DFT results

[r²SCAN] Ti diffusion in bulk Cu (remark: this method missed its lab check): activation energy for migration of the Ti–vacancy pair on Cu sites = 0.73 eV